First-principles data

Compound, Space group, Theory, Result, expt.
CuInSnSe4, I-4, HSE06+D3, calculated least direct gap 1.34 eV; calculated band gap with spin-orbit coupling 1.23 eV; density 5.73 g/cm³; energy above competing phases 24 meV/atom, "CuInSnSe4 (tetragonal): band gap 0.71 eV, density 5.7 g/cm³ (experimental)"
CdSnAsP, I2₁2₁2₁, hybrid DFT (HSE06), calculated least direct gap 0.69 eV; calculated band gap with spin-orbit coupling 0.63 eV, -
Mg₃Hg₂Te₅, I-4m2, hybrid DFT (HSE06), calculated least direct gap 1.45 eV, -
zinc tungstate, P2/c, hybrid DFT (HSE06), calculated least direct gap 4.44 eV, -